compound & system & functional & remark & result \\
\hline
non-crystalline Al2O3 with 7.2 surface OH groups per square nanometer & reaction O-H* + RuO4 → O-RuO3(OH)*, 1.11 nm² periodic slab, gas held at 10 Pa & transition-state theory on optB88-vdW//r²SCAN+rVV10 & r2SCAN+rVV10 missed its lab check on sticking probabilities; includes a surface proton's move; one patch of a glass that a learned potential made; other bonds change too; the slab has a lower form; with estimated vibrations & log10 of the surface reaction rate constant relative to the adsorbed state, k in s⁻¹, T = 250 °C 0.7 \\
amorphous SiO2 with 4.1 OH per nm² & reaction O-[C8H11O2Si]* + MoCl5 → O-MoCl4* + [C8H11O2Si]Cl at a full inhibitor layer of trimethoxy(phenyl)silane (bound by SiPh(OMe)3 + H* → SiC8H11O2* + CH4O; 2.1 per nm²), 1.45 nm² cell, gas at 10 Pa & transition-state theory on rev-vdW-DF2//r²SCAN+rVV10 & not checked against measurements; an unconfirmed saddle; one patch of a glass that a learned potential made; the slab has a lower form; with estimated vibrations & log10 of the surface reaction rate constant relative to the adsorbed state, k in s⁻¹, T = 400 °C -4.1 \\
clean TiN(100) surface & reaction [C2H3O2]* + Ru(tmm)(CO)3 → [C2H3O2]Ru(tmm)(CO)2* + CO (Ru(tmm)(CO)3 = tricarbonyl(trimethylenemethane)ruthenium) at a full inhibitor layer of acetic acid (bound by AcOH → C2H3O2* + ½ H2; 5.6 per nm²), 1.78 nm² periodic slab, gas held at 10 Pa & transition-state theory on rev-vdW-DF2//r²SCAN+rVV10 & not checked against measurements; from a constrained structure, not a true saddle; with estimated vibrations & log10 of the surface reaction rate constant relative to the adsorbed state, k in s⁻¹, T = 250 °C -29.8 \\
clean Mo(110) & reaction Mo(NMe2)4 → Mo(NMe2)3* + NMe2* (Mo(NMe2)4 = tetrakis(dimethylamido)molybdenum) at a full inhibitor layer of aniline (bound by aniline → C6H6N* + ½ H2; 2.6 per nm²), less one molecule per cell,, 1.54 nm² periodic slab, gas held at 10 Pa & transition-state theory on optB88-vdW//r²SCAN+rVV10 & not checked against measurements; an unconfirmed saddle; its electronic state is in doubt; with estimated vibrations & log10 of the surface reaction rate constant relative to the adsorbed state, k in s⁻¹, T = 250 °C -2.6 \\
non-crystalline Ta2O5 with 4.7 surface OH groups per square nanometer & reaction O-H* + MoO2Cl2 → O-MoOCl2(OH)* at a full inhibitor layer of acetic acid (bound by AcOH + OH* → C2H3O2* + H2O; 3.9 per nm²), less one molecule per cell,, 1.27 nm² periodic slab, gas held at 10 Pa & transition-state theory on ωB97M-V//r²SCAN+rVV10 & not checked against measurements; from a constrained structure, not a true saddle; one patch of a glass that a learned potential made; the slab has a lower form; with estimated vibrations & log10 of the surface reaction rate constant relative to the adsorbed state, k in s⁻¹, T = 400 °C 0.2 \\
hydroxylated m-ZrO2(-111) with 4.5 × 10¹⁴ bridging OH/cm² & reaction O-H* + MoOF4 → O-MoF4(OH)*, 1.33 nm² periodic slab, gas held at 10 Pa & transition-state theory on HSE06-D3(BJ)//r²SCAN+rVV10 & r2SCAN+rVV10 missed its lab check on sticking probabilities; includes a rearrangement of the surface; other bonds change too; with estimated vibrations & log10 of the surface reaction rate constant relative to the adsorbed state, k in s⁻¹, T = 250 °C -3.0 \\
bare Ru(0001) & reaction Hf(MeCp)2Me(OMe) → Hf(MeCp)2(OMe)* + Me* (Hf(MeCp)2Me(OMe) = methoxo(methyl)bis(methylcyclopentadienyl)hafnium) at a full inhibitor layer of butanethiol (bound by BuSH → C4H9S* + ½ H2; 5.7 per nm²), less one molecule per cell,, 1.57 nm² cell, gas at 10 Pa & transition-state theory on optB88-vdW//r²SCAN+rVV10 & not checked against measurements; from a constrained structure, not a true saddle; with estimated vibrations & log10 of the surface reaction rate constant relative to the adsorbed state, k in s⁻¹, T = 250 °C -13.6 \\
bare W(110) & reaction Hf(OiPr)4 → Hf(OiPr)3* + OiPr* (Hf(OiPr)4 = tetraisopropoxohafnium) at a full inhibitor layer of butanethiol (bound by BuSH → C4H9* + S* + ½ H2; 2.7 per nm²), less one molecule per cell,, 1.48 nm² cell, gas at 10 Pa & transition-state theory on optB88-vdW//r²SCAN+rVV10 & not checked against measurements; a higher saddle may lie on the way; an unconfirmed saddle; the inhibitors move aside, over an unknown barrier; with estimated vibrations & log10 of the surface reaction rate constant relative to the adsorbed state, k in s⁻¹, T = 250 °C 4.9 \\
a-Si3N4 surface bearing 4.3 NH2 groups and 4.3 NH groups per nm² & reaction Mo(CO)6 → MoC6O6(NH2)* (in which the surface's Si-N bond parts, with what it took from the surface in brackets) at a full inhibitor layer of acetylacetone (enol) (bound by Hacac + NH2* → C5H7O2* + NH3; 3.4 per nm²), less one molecule per cell,, 1.16 nm² periodic slab, gas held at 10 Pa & transition-state theory on ωB97M-V//r²SCAN+rVV10 & not checked against measurements; an unconfirmed saddle; its edge-sharing tetrahedra may be unusually reactive; one patch of a glass that a learned potential made; the slab has a lower form; with estimated vibrations & log10 of the surface reaction rate constant relative to the adsorbed state, k in s⁻¹, T = 250 °C -5.8 \\
non-crystalline HfO2 with 6.7 surface OH groups per square nanometer & reaction O-H* + Hf(NMe2)4 → O-Hf(NMe2)3* + HNMe2 (Hf(NMe2)4 = tetrakis(dimethylamido)hafnium) at a full inhibitor layer of 3-hexyne (bound by hexyne + H* → C6H11*; 2.5 per nm²), 1.19 nm² periodic slab, gas held at 10 Pa & transition-state theory on rev-vdW-DF2//r²SCAN+rVV10 & not checked against measurements; a surface atom is drawn up, over an unknown barrier; an unconfirmed saddle; one patch of a glass that a learned potential made; the top may be a constrained point on the way into the layer; with estimated vibrations & log10 of the surface reaction rate constant relative to the adsorbed state, k in s⁻¹, T = 250 °C -5.8 \\
non-crystalline TiO2 with 4.1 surface OH groups per square nanometer & reaction O-[C4H12NSi]* + Hf(NMe2)4 → O-Hf(NMe2)3* + [C4H12NSi]NMe2* (Hf(NMe2)4 = tetrakis(dimethylamido)hafnium) at a full inhibitor layer of bis(dimethylamino)dimethylsilane (bound by SiMe2(NMe2)2 + H* → SiC4H12N* + C2H7N; 2.0 per nm²), less one molecule per cell,, 1.46 nm² periodic slab, gas held at 10 Pa & transition-state theory on HSE06-D3(BJ)//r²SCAN+rVV10 & not checked against measurements; from a constrained structure, not a true saddle; one patch of a glass that a learned potential made; the true top may be higher; with estimated vibrations & log10 of the surface reaction rate constant relative to the adsorbed state, k in s⁻¹, T = 250 °C -4.0 \\
amorphous Si2N2O slab bearing NH2 (1.7 nm⁻²), OH (3.4 nm⁻²) and NH (3.4 nm⁻²) & reaction O-H* + Si3H8 → O-SiH2(SiH3)* + SiH4, 1.18 nm² periodic slab, gas held at 10 Pa & transition-state theory on HSE06-D3(BJ)//r²SCAN+rVV10 & r2SCAN+rVV10 missed its lab check on sticking probabilities; its edge-sharing tetrahedra may be unusually reactive; one patch of a glass that a learned potential made; the slab has a lower form; with estimated vibrations & log10 of the surface reaction rate constant relative to the adsorbed state, k in s⁻¹, T = 250 °C -2.8 \\
bare WC(0001), ending in W & reaction SiMe3(NMe2) → SiMe3* + NMe2* (SiMe3(NMe2) = (dimethylamino)trimethylsilane), 0.88 nm² periodic slab, gas held at 10 Pa & transition-state theory on optB88-vdW//r²SCAN+rVV10 & r2SCAN+rVV10 missed its lab check on sticking probabilities; a higher saddle may lie on the way; a lower, reacted state exists; an unconfirmed saddle; with estimated vibrations & log10 of the surface reaction rate constant relative to the adsorbed state, k in s⁻¹, T = 250 °C 4.1 \\
Si(100)-(2×1), with one H on each dimer atom & reaction Si-H* + RuCpEt(CO)2 → Si-Et* + RuH(C5H5)(CO)2 (RuCpEt(CO)2 = dicarbonyl(cyclopentadienyl)(ethyl)ruthenium), 1.18 nm² cell, gas at 10 Pa & transition-state theory on HSE06-D3(BJ)//r²SCAN+rVV10 & r2SCAN+rVV10 missed its lab check on sticking probabilities; a lower path may exist; with estimated vibrations & log10 of the surface reaction rate constant relative to the adsorbed state, k in s⁻¹, T = 250 °C -7.8 \\